Simulation summary

HSE gives the (010) surface of AgZnInSe<sub>3</sub> in Cm, no. 8 (6.2 Å thin film) a computed direct band gap of 2.066 eV.
HSE gives Pd<sub>8</sub>Zn<sub>2</sub>P in P4/mmm, no. 123 an electronic DOS in a window of about ±0.4 eV centered on the Fermi energy of 0.419 states/eV per atom.
GGA-PBEsol gives a Ga atom occupying an Al lattice site (Ga<sub>Al</sub>) in VMoMnFeAl in R3m, no. 160 (on 1 of 7 sublattice sites) an electronic DOS in a window of about ±0.4 eV centered on the Fermi energy of 0.648 states/eV per atom.
HSE gives a neutral S-site vacancy (VS) (next to 1 Ag, 2 In and 1 Mg) in Mg<sub>2</sub>AgInS<sub>4</sub> in Cm, no. 8 (32-atom simulation cell, with respect to the elemental phases) (remark: doubtful: it includes the strain energy of another functional's geometry) a defect formation energy of 2.70 eV.
GGA-PBEsol gives the (101) surface of Rb2PdBr4Cl2 in I4/mmm (5.9 Å film) a surface energy of 0.08 J/m2.
r²SCAN predicts that CoNiAs in P-62m has a cell volume per atom of 11.9 Å^3/atom.
HSE predicts that the (100) surface of V<sub>3</sub>W<sub>2</sub>Mo<sub>3</sub> in Immm, no. 71 (4.6 Å thin film) (remark: doubtful: it includes the strain energy of another functional's geometry) has a surface energy of 3.74 J/m2.
r²SCAN gives a neutral Si-site vacancy (VSi) in Mg<sub>2</sub>TiSiN<sub>4</sub> in Pmn2<sub>1</sub>, no. 31 (supercell size: 32 atoms) an average outward movement of the atoms coordinating the defect site of 0.318 Å and a maximum host-atom displacement of 0.374 Å.
r²SCAN gives Hf<sub>4</sub>GeC<sub>2</sub>P in P-6m2, no. 187 a ΔH<sub>f</sub> of -1.09 eV per atom.
HSE predicts that a neutral P-site vacancy (VP) (site 1 of 2) in cadmium pyrophosphate in P-1, no. 2 (supercell size: 44 atoms) has an average outward movement of the atoms coordinating the defect site of -0.271 Å and a maximum host-atom displacement of 1.341 Å.
r²SCAN predicts that the (0001) surface of Fe<sub>3</sub>Ni in R-3m, no. 166 (6.5 Å thin film) has a surface energy of 2.66 J/m2.
r²SCAN predicts that bismuth antimonide in R3m, no. 160 has a mass per unit volume of 8.003 g/cm^3, a mean distance to the closest neighbouring atom of 3.001 Å, an average distance between Bi and its 6 nearest neighbours of 3.276 Å and an average distance between Sb and its 6 nearest neighbours of 3.276 Å. When BiSb (R-3m) is measured, the density is 8.392 g/cm³ (284.15 K, specific gravity of Bi-Sb alloy).